We ran PBEsol on diffusion of the interstitial O along the Σ5 (310)[001] symmetric tilt grain boundary in fluorite NiSi2 (remark: not checked against measurements) and found that its point-defect segregation energy from bulk NiSi2 (negative if exothermic) is -1.59 eV.